We ran HSE06 on a chromium atom occupying a germanium lattice site (CrGe) in rutile germanium(IV) oxide (P4_2/mnm) (in its lowest form at each charge) (remark: the supercell may bias an open shell's anisotropy; not checked against measurements) and found that its CTL (0/-1) referenced to the valence band edge, cell volume changed hydrostatically by -1.5% is 1.639 eV, its CTL (0/-1) referenced to the valence band edge, cell volume changed hydrostatically by +1.5% is 1.492 eV, its Fermi level above E_V at which the stable charge state changes between 0 and -1, with -2% biaxial strain in the (001) plane is 1.718 eV, its Fermi level above E_V at which the stable charge state changes between 0 and -1, with +2% biaxial strain in the (001) plane is 1.458 eV, its defect level E(0/-1) − E_v, uniaxially stressed along [100] to -1% strain is 1.589 eV and its defect level E(0/-1) − E_v, uniaxially stressed along [100] to +1% strain is 1.552 eV.

We ran DD-RSH-CAM on Sn on Sb's site in stibnite Sb2S3 (Pnma) (on the 4c site with 5 S neighbours at a mean 2.70 Å) (remark: this method missed its lab check) and found that its charge-state transition level (+1/−1) referenced to the VBM is 0.66 eV and its charge-state transition level (+1/−1) under the CBM is 1.16 eV.

We ran B2GP-PLYP-D3(BJ)//ωB97X-D3(BJ) on the gas-phase dissociation GaMe2(iPr-amd) → GaMe2 + iPr-amd (iPr-amd: N,N'-diisopropylacetamidinato) (remark: not checked against measurements) and found that its bond dissociation energy at 0 K is 4.50 eV.

When an O atom (of a hydroxyl; neighbours Ga at 1.95 Å (which has 4 O), Ga at 1.99 Å (5 O); H at 0.977 Å; 0.98 Å from the defect) at interstitial H (charge +1; as a hydroxyl; nearest metals Ga at 2.5 Å, Ga at 2.5 Å, Zn at 2.6 Å, Zn at 2.9 Å and Ga at 3.1 Å) in Ga-Zn-O in the amorphous phase (Ga:Zn at. ratio 5:1) is calculated with r²SCAN with half a core hole (remark: such values missed their lab check; a learned potential made the glass), the oxygen K-edge absorption threshold shift ΔE relative to the same atom in the absence of the defect is 1.71 eV and the O K-edge XANES centroid shift (same atom, with defect minus without) is 1.31 eV.

We ran PBEsol on r²SCAN geometries on an extra Bi atom in amorphous W64B20N16 (relaxed from the largest voids, mean over sites) (remark: the same calculation in r2SCAN missed its lab check; a learned potential made the glass; single hops understate the barrier to diffusion) and found that its activation energy of the lowest-barrier elementary jump is 4.03 eV and its solution energy at the transition state of the lowest-barrier hop (bulk Bi reference) is 6.80 eV.

When one Ne atom in SnO2 (amorphous) (at one cell's bottleneck, in a ring of 4 Sn and 4 O atoms, centred 0.65 Å from the nearest atom of the undisturbed glass, closest contact Ne to O 2.18 Å) is calculated with r²SCAN+rVV10 (remark: a learned potential made the glass; bonds of the glass change), the jump distance is 2.4 Å, the net displacement of the most displaced host atom in the barrier-crossing event is 1.0 Å, the E_TS − E(shallower site) for that single hop at coarser settings is 0.08 eV and the single-jump E_a from the more stable side (coarser settings) is 0.61 eV.

We ran r²SCAN+rVV10 on the reaction Si-Si + NH3 → Si-NH2 + H-Si of one molecule with one Si-Si bond in Si52N56H16 supercell representing Si-rich amorphous SiN:H with 13 at% H (at one 2.37 Å bond picked for a low product, with the attacked Si bonded to 3 N and 1 Si, and the leaving Si to 3 N and 1 Si at angles of 98°, 98° and 117° to the bond) (remark: this method missed its lab check on reaction energies; the glass is a bond-switching model) and found that its reaction energy ΔE referenced to the isolated molecule and the bare glass, negative if favorable is -2.47 eV.

We ran r²SCAN+rVV10 on PH3 on fluorinated MgO(111) exposing 13.1 bridging F per 100 Å² (coverage 1.09 per nm², intact) and found that its Bader charge on the adsorbate (net, positive for electron loss) is 0.01 e and its change in vacuum level on adsorption is -0.06 eV.

We ran r²SCAN ΔSCF on r²SCAN+rVV10 geometries on a surface Al atom (bonded to 3 O, and to O of the adsorbate; 0.2 Å above the adsorbate-free surface's top heavy atom; one of 3 alike) beside intact adsorbed dicobalt hexacarbonyl tert-butylacetylene on bare α-Al2O3(0001) (coverage 0.73 per nm²) (remark: its lab check passed, but had no case like this; its calibration, in a metal, may not carry over; a bond of the surface opens) and found that its Al 2p3/2 core ionization energy (relative to the vacuum level of the surface with no adsorbate, calibrated using one experimental peak) is 78.88 eV.

We ran r²SCAN on an yttrium atom occupying a hafnium lattice site (YHf) in hafnium diboride (P6/mmm) (rich limits set by the pure elements or spontaneous vacancies, ignoring other compounds) (remark: not checked against measurements; may not be converged with the cell's size) and found that its solution energy of Y under Hf-rich conditions, relative to bulk Y is 1.29 eV and its solution energy of Y under B-rich conditions, relative to bulk Y is -1.92 eV.

We ran RPBE//rev-vdW-DF2 on HCO on Ru(0001) with 1.3 DMBD nm⁻² preadsorbed (1.59 nm² cell, dmbd: 2,3-dimethylbutadiene) (remark: the same calculation in rev-vdW-DF2 missed its lab check on clean surfaces; an adsorbed state may be short-lived; the clean surface's cell may differ in width) and found that its adsorption energy penalty vs. the clean surface (positive = weaker binding) is 0.05 eV.

We ran HSE06 on r²SCAN geometries on an O atom (bonded to 2 Ga and 1 Zn; 1.97 Å from the defect) at an O vacancy holding two H (charge +2; as one H on metal and a hydroxyl; the missing O was bonded to 2 Ga and 1 Zn; nearest metals Ga at 1.9 Å, Ga at 2.2 Å, Zn at 2.6 Å, Ga at 3.0 Å and Ga at 3.6 Å) in amorphous In-Ga-Zn oxide (In:Ga:Zn = 1:4:1) (remark: such values missed their lab check; a learned potential made the glass) and found that its ¹⁷O quadrupole coupling constant (C_Q) is 4.77 MHz.

We ran harmonic transition-state theory on optB88-vdW//rev-vdW-DF2 on the reaction RhF6* + H* → RhF5* + HF* on Si-terminated MnP-type RhSi(011) (axes b < a < c) precovered with 12.6 H per nm² (1.58 nm² cell) (remark: the same calculation in rev-vdW-DF2 missed its lab check on clean surfaces' barriers; it may split as it lands; the layer rearranges into a higher form than its reference, and a lower one may exist; only an estimate, as no saddle converged; may be too fast, as any rise to the separated fragments isn't counted) and found that its log10 of the forward reaction rate per site in s⁻¹ at unit coverages and 200 °C is -0.7, its log10 of the forward reaction rate per site in s⁻¹ at unit coverages and 300 °C is 1.8 and its log10 of the forward reaction rate per site in s⁻¹ at unit coverages and 400 °C is 3.5.

When the metal atom (of those within 4 Å) whose 1s level changes most at interstitial H (charge +1) in In-Ga-O in the amorphous phase (In:Ga at. ratio 2:1) is calculated with HSE06 ΔSCF on r²SCAN geometries (remark: not checked against measurements; a learned potential made the glass; some sites include a lasting rearrangement of the glass), the 1σ width of the Ga 2p core-level shift (CLS) distribution for the 14 sites where that species is Ga is 0.17 eV and the 1σ width of the In 3d core-level shift (CLS) distribution for the 19 sites where that species is In is 0.26 eV.

We ran RPBE on rescaled rev-vdW-DF2 geometries on O penetration into C49-TiSi2 through its Si-terminated (021) surface (axes a < c < b, 1.2 O atoms/nm², from its most stable site on the surface to that up to 2.37 Å deep) (remark: not checked against measurements; the real surface would probably be partly covered by its own adatoms; the saddle leads to a state with a displaced host atom) and found that its overall classical barrier height (ZPE excluded) is 2.68 eV.

When an In atom (bonded to 6 O; 3.61 Å from the defect) at interstitial H (charge -1; as a hydroxyl; nearest metals Ga at 2.3 Å, In at 2.4 Å, Ga at 2.6 Å, In at 2.6 Å and In at 3.4 Å) in In-Ga-O in the amorphous phase (In:Ga at. ratio 3:1) is calculated with LAK on r²SCAN geometries (remark: such values missed their lab check, which had only other elements; a learned potential made the glass; it may ionize in a larger cell; metals trap two of the electrons, and in HSE06 such forms are almost never as stable as charge +1; the sign means little, as η is near 1), the C_Q(¹¹⁵In) is 187 MHz.